DFT results

Compound & System & Theory & Remark & Result \\
\hline
Ge(100)-(2×1), with one H on each dimer atom & etch step (*Ge)2(*GeH)GeH + HF(g) + H2O(g) → (*Ge)2GeHF + *GeH2 + H2O(g) (HF breaking the Ge-Ge dimer bond, with H2O as the proton's relay), 1.28 nm² cell & rev-vdW-DF2//r2SCAN+rVV10 & r2SCAN+rVV10 missed its lab check on barriers & barrier height ΔE‡ above the adsorbed pre-reaction complex 1.33 eV; E(TS) − E(separated reactants) 0.63 eV; reverse activation barrier with respect to the adsorbed final state 1.23 eV \\
amorphous InGaZnO4 surface with an OH density of 6.9 nm⁻² & reaction O-H* + O-W(NtBu)2(NMe2)* → (O)2W(NtBu)2* + HNMe2 (later ligand exchange; following O-H* + W(NtBu)2(NMe2)2 → O-W(NtBu)2(NMe2)* + HNMe2; the grafted W is bonded to one O and one OH of the surface), surface cell area 1.16 nm² & ωB97M-V//r2SCAN+rVV10 & r2SCAN+rVV10 missed its lab check on barriers; one patch of a glass that a learned potential made & activation energy 1.16 eV; Eb,rev referenced to the adsorbed products 0.51 eV \\
α-AlF3(01-12) + 1 AlF3 & ligand transfer F* + GaCl3 → Cl* + GaFCl2, which hands Cl to the added Al atom (originally bonded to 5 F), surface unit cell of 1.92 nm² & ωB97M-V//r2SCAN+rVV10 & r2SCAN+rVV10 missed its lab check on barriers; a higher saddle may lie on the way; a lower path may exist; the barrier may be largely the molecule's release from another site & barrier height measured from the adsorbed state 2.04 eV; energy of the transition state relative to the isolated reactants 0.09 eV; reverse barrier height referenced to the adsorbed products 1.01 eV; maximum energy climb along the path through desorption, from any state to a later one 2.59 eV \\
Cl-terminated Si(001)-(2×1) with one subsurface P atom directly below the reaction site & reaction H(g) + Cl* → HCl(g) (abstraction by a radical) at a surface Si atom, surface cell area 2.36 nm² & r2SCAN+rVV10 & this method missed its lab check on barriers & ΔE‡ (from the adsorbed state) 0.25 eV; apparent activation energy (TS relative to the separated reactants) 0.18 eV; Eb,rev referenced to the adsorbed products 1.56 eV; overall barrier height, largest energy difference between any state and a later, higher one, counting desorption 0.25 eV \\
β-Si3N4(0001) with surface densities of 6.0 NH2/nm² and 6.0 NH/nm² & etch step (*N)2(*NH)Si(NH2) + HF(g) + NH3(g) → (*N)(*NH)SiF(NH2) + *NH + NH3(g) (HF breaking the Si-N back bond (to *N), with NH3 as the proton's relay), surface unit cell of 1.50 nm² & ωB97M-V//r2SCAN+rVV10 with a CCSD(T) cluster correction & r2SCAN+rVV10 missed its lab check on barriers & barrier height measured from the adsorbed state 1.78 eV; energy of the transition state relative to the isolated reactants 0.76 eV \\
α-cristobalite SiO2(101) with 4.9 single Si-OH groups per nm² & reaction O-SiHCl2* + H2O → O-SiHCl(OH)* + HCl (co-reactant's ligand exchange; following O-H* + SiHCl3 → O-SiHCl2* + HCl; the grafted Si is bonded to one O of the surface), surface cell area 1.63 nm² & HSE06-D3(BJ)//r2SCAN+rVV10 & r2SCAN+rVV10 missed its lab check on barriers; the saddle covers only part of the step & ΔE‡ (from the adsorbed state) 0.54 eV; apparent activation energy (TS relative to the separated reactants) -0.12 eV; Eb,rev referenced to the adsorbed products 0.58 eV \\
mono-H-terminated Si(100)-(2×1) (one H bonded to each dimer atom) & etch step H2O2(g) → H2O (near the surface, with no covalent bond to it) + O (on its neighbour Si and the site's own Si), with the surface's Si-Si (the named bond) parted (the first reaction of H2O2 near the Si-Si back bond of (*Si)2Si(OH)2; once the site has reacted with 1 H2O), surface unit cell of 1.18 nm² & HSE06-D3(BJ)//r2SCAN+rVV10 with a ωB97M-V cluster correction & r2SCAN+rVV10 missed its lab check on barriers; another bond may react more easily & barrier height measured from the adsorbed state 1.19 eV; energy of the transition state relative to the isolated reactants 0.64 eV; Eb,rev 6.54 eV \\
amorphous Al2O3 surface with an OH density of 7.2 nm⁻² & reaction C2H3O2* + H2O → AcOH + OH* at a full inhibitor layer of acetic acid (bound by AcOH + OH* → C2H3O2* + H2O; 5.4 per nm²), 1.11 nm² surface unit cell & optB88-vdW//r2SCAN+rVV10 & r2SCAN+rVV10 missed its lab check on layers' densities and losses; a higher saddle may lie on the way; one patch of a glass that a learned potential made; the slab has a lower form; the top comes before the co-reactant splits & barrier height measured from the adsorbed state 1.35 eV; apparent barrier (transition state vs. separated reactants) 0.39 eV \\
amorphous Si2N2O with 1.7 NH2, 3.4 OH and 3.4 NH per nm² & reaction OH* + BuSH → SBu* + H2O (BuSH = butanethiol), 1.18 nm² cell & optB88-vdW//r2SCAN+rVV10 & r2SCAN+rVV10 missed its lab check on barriers; its edge-sharing tetrahedra may be unusually reactive; one patch of a glass that a learned potential made; the slab has a lower form & barrier height measured from the adsorbed state 1.51 eV; apparent barrier (transition state vs. separated reactants) 0.66 eV \\
amorphous HfO2 surface with an OH density of 6.7 nm⁻² & reaction Hf(NEtMe)4 → HfC12H32N4(H)* (in which the surface's O-H bond parts, with what it took from the surface in brackets; Hf(NEtMe)4 = tetrakis(ethylmethylamido)hafnium) at a full inhibitor layer of acetylacetone (enol) (bound by Hacac + OH* → C5H7O2* + H2O; 3.3 per nm²), 1.19 nm² surface unit cell & rev-vdW-DF2//r2SCAN+rVV10 & not checked against measurements; crowded by its periodic images; one patch of a glass that a learned potential made & barrier height measured from the adsorbed state 1.57 eV \\
bare TiN(100) & reaction WF6 → WF6* (between the inhibitors) at a full inhibitor layer of aniline (bound by aniline → C6H6N* + ½ H2; 4.5 per nm²), less one molecule per cell,, 1.78 nm² cell & rev-vdW-DF2//r2SCAN+rVV10 & not checked against measurements; the adsorbed precursor is ionized, so this holds only at about one per cell; the top may be a constrained point on the way into the layer & barrier height measured from the adsorbed state 0.28 eV \\
Si0.5Ge0.5(100)-(2×1), with one H on each dimer atom & etch step (*Ge)2GeF2 + HF(g) + H2O(g) → (*Ge)GeF3 + *GeH + H2O(g) (HF breaking the Ge-Ge back bond, with H2O as the proton's relay; once the site has reacted with 1 HF), 1.22 nm² cell & HSE06-D3(BJ)//r2SCAN+rVV10 & r2SCAN+rVV10 missed its lab check on barriers; one random arrangement of the alloy & barrier height measured from the adsorbed state 1.85 eV; energy of the transition state relative to the isolated reactants 0.96 eV; reverse barrier height referenced to the adsorbed products 1.21 eV \\
ZrF4 (β polymorph), (-111) surface & ligand transfer F* + SiCl4 → Cl* + SiFCl3, which hands Cl to a top Zr atom (originally bonded to 6 F), surface unit cell of 1.80 nm² & rev-vdW-DF2//r2SCAN+rVV10 & r2SCAN+rVV10 missed its lab check on barriers & barrier height measured from the adsorbed state 0.98 eV; energy of the transition state relative to the isolated reactants 0.58 eV; reverse barrier height referenced to the adsorbed products 1.06 eV; maximum energy climb along the path through desorption, from any state to a later one 0.98 eV \\
H-covered GaN(0001) surface & reaction GaCH3(g) + H* → GaH(CH3)* (insertion in a surface bond) at a surface Ga atom, 0.75 ML H coverage, 1.05 nm² surface cell & HSE06-D3(BJ)//r2SCAN+rVV10 & not checked against measurements & ΔE‡ (from the adsorbed state) 1.55 eV; apparent activation energy (TS relative to the separated reactants) -0.96 eV \\
bare Co(0001) & reaction MoO2Br2 → MoO2Br* + Br*, 0.84 nm² cell & rev-vdW-DF2//r2SCAN+rVV10 & r2SCAN+rVV10 missed its lab check on barriers; the adsorbed molecule has a nearly broken bond & barrier height measured from the adsorbed state -0.12 eV \\
amorphous WO3 with 4.1 OH per nm² (a model of tungsten's native oxide) & reaction Hf(MeCp)2Me(OMe) → Hf(MeCp)2(OMe)* + Me* (Hf(MeCp)2Me(OMe) = methoxo(methyl)bis(methylcyclopentadienyl)hafnium), 1.46 nm² cell & HSE06-D3(BJ)//r2SCAN+rVV10 & r2SCAN+rVV10 missed its lab check on barriers; a lower path may exist; one patch of a glass that a learned potential made & barrier height measured from the adsorbed state 1.34 eV; apparent barrier (transition state vs. separated reactants) -0.14 eV \\
bare Ru(0001) surface & reaction C6H13S* → C6H12 + SH* at a full inhibitor layer of hexanethiol (bound by HexSH → C6H13S* + ½ H2; 5.7 per nm²), 1.57 nm² surface unit cell & rev-vdW-DF2//r2SCAN+rVV10 & r2SCAN+rVV10 missed its lab check on layers' densities and losses; a lower path may exist & activation barrier 1.64 eV \\
bare Mo(110) & reaction Ta(NMe2)5 → TaC8H23N4* + C2H6N* + H* (in which further bonds part too; Ta(NMe2)5 = pentakis(dimethylamido)tantalum), 1.12 nm² cell & r2SCAN+rVV10 & this method missed its lab check on barriers; a lower path may exist; other bonds change too; the adsorbed molecule has a nearly broken bond & barrier height measured from the adsorbed state 0.30 eV \\
amorphous TiO2 with 4.1 OH per nm² & reaction C5H13O3Si* + H2 → C5H14O3Si + H* at a full inhibitor layer of trimethoxy(propyl)silane (bound by Si(nPr)(OMe)3 + H* → SiC5H13O2* + CH4O; 2.0 per nm²), 1.46 nm² cell & HSE06-D3(BJ)//r2SCAN+rVV10 & r2SCAN+rVV10 missed its lab check on layers' densities and losses; one patch of a glass that a learned potential made & barrier height measured from the adsorbed state 1.81 eV; apparent barrier (transition state vs. separated reactants) 1.70 eV; energy change of reaction from isolated reactants to adsorbed products 1.47 eV; ΔE, separated reactants → separated products 2.62 eV; energy required to desorb the gaseous product 1.15 eV \\
Rh(111) with 4.0 F per nm² on its terrace & etch step *RhF3 + *F → RhF4(g) (the Rh is an adatom, and takes F from the terrace), 0.99 nm² cell & RPBE//r2SCAN+rVV10 & not checked against measurements; a higher saddle may lie on the way; its electronic state is in doubt; r2SCAN+rVV10's magnetism here may be an artefact & activation energy 0.42 eV; reverse barrier height referenced to the adsorbed products 0.41 eV \\
clean GaN(11-20) surface & reaction Zn (adatom) + Ga (top layer) → Zn (top layer) + Ga (adatom) (an adatom's exchange into the top layer), surface cell area 1.14 nm² & RPBE//r2SCAN+rVV10 & not checked against measurements & activation energy 1.71 eV; energy barrier of the reverse step 1.45 eV \\
In0.5Ga0.5P(001)-2×2:H & reaction Mg(C5H5)2(g) + H* → MgC5H5* + C5H6(g) (exchange with a surface group; the molecule's C atom bonds to the surface group's H atom, and the rest of the molecule stays on the surface) at a surface P atom, 1.28 nm² periodic cell with one H atom on every dimer & HSE06-D3(BJ)//r2SCAN+rVV10 & not checked against measurements; one random arrangement of the alloy & ΔE‡ (from the adsorbed state) 0.73 eV; apparent activation energy (TS relative to the separated reactants) -0.38 eV; Eb,rev referenced to the adsorbed products 0.14 eV; overall barrier height, largest energy difference between any state and a later, higher one, counting desorption 1.03 eV \\
bare W(110) surface & reaction ZrCp(NMe2)3 → C11H22N3Zr* + H* (by C-H scission; ZrCp(NMe2)3 = (cyclopentadienyl)tris(dimethylamido)zirconium), 1.13 nm² surface unit cell & rev-vdW-DF2//r2SCAN+rVV10 & r2SCAN+rVV10 missed its lab check on barriers; crowded by its periodic images; the adsorbed molecule has a nearly broken bond & barrier height measured from the adsorbed state 0.71 eV \\
Cu2O(100) with 5.6 bridging OH per nm² (a model of copper's native oxide) & reaction CoCp2 → Co(C5H5)* + C5H5* (CoCp2 = bis(cyclopentadienyl)cobalt), 1.43 nm² cell & r2SCAN+rVV10 & this method missed its lab check on barriers; a higher saddle may lie on the way; a lower path may exist; a spin crossing wasn't calculated; its electronic state is in doubt & barrier height measured from the adsorbed state 1.88 eV; apparent barrier (transition state vs. separated reactants) 1.08 eV \\